Computed values

methylated a-SiO2 representing SiOCH, with surface densities of 2.8 nm⁻² for Si-CH3 and 1.4 nm⁻² for OH, reaction Co(CO)3(NO) → Co(CO)2(NO)* + CO, 1.45 nm² cell, gas at 10 Pa / transition-state theory on HSE06-D3(BJ)//r2SCAN+rVV10 (remark: not checked against measurements; its electronic state is in doubt; one patch of a glass that a learned potential made; the slab may have a lower form) / Arrhenius activation energy for desorption of the gaseous product at 250 °C 0.33 eV / log10 k in s⁻¹ for the product desorption step at 250 °C 11.5
amorphous Si3N4 with surface densities of 4.3 NH2 and 4.3 NH per nm², reaction N-H* + SiMe(NMe2)3 → N-SiMe(NMe2)2* + HNMe2 (SiMe(NMe2)3 = tris(dimethylamino)(methyl)silane), 1.16 nm² cell, gas at 10 Pa / transition-state theory on r2SCAN+rVV10 (remark: not checked against measurements; its edge-sharing tetrahedra may be unusually reactive; one patch of a glass that a learned potential made; the slab has a lower form) / Arrhenius activation energy for desorption of the gaseous product at 250 °C 0.37 eV / log10 of the attempt frequency for desorption of the volatile product in s⁻¹ at 250 °C 16.2 / log10 k in s⁻¹ for the product desorption step at 250 °C 12.6
a-HfO2 (6.7 OH/nm²), reaction O-H* + HfI4 → O-HfI3* + HI at a full inhibitor layer of (dimethylamino)trimethylsilane (bound by SiMe3(NMe2) + H* → SiC3H9* + C2H7N; 2.5 per nm²), less one molecule per cell,, 1.19 nm² cell, gas at 10 Pa / transition-state theory on optB88-vdW//r2SCAN+rVV10 (remark: not checked against measurements; one patch of a glass that a learned potential made; the rate leaves out the wait in a deeper state, so may be far too fast; with estimated vibrations) / Arrhenius activation energy for desorption of the gaseous product at 250 °C 0.50 eV / log10 k in s⁻¹ for the product desorption step at 250 °C 10.7
a-Al2O3 (7.2 OH/nm²), reaction Mo(CO)6 → Mo(CO)5* + CO at a full inhibitor layer of (dimethylamino)dimethyl(octyl)silane (bound by SiMe2(nOct)(NMe2) + H* → SiC10H23* + C2H7N; 2.7 per nm²), less one molecule per cell,, 1.11 nm² cell, gas at 10 Pa / transition-state theory on r2SCAN+rVV10 (remark: not checked against measurements; one patch of a glass that a learned potential made; the separated products may be too high; the slab has a lower form; with estimated vibrations) / Arrhenius activation energy for desorption of the gaseous product at 250 °C 0.33 eV / log10 of the attempt frequency for desorption of the volatile product in s⁻¹ at 250 °C 15.7 / log10 k in s⁻¹ for the product desorption step at 250 °C 12.5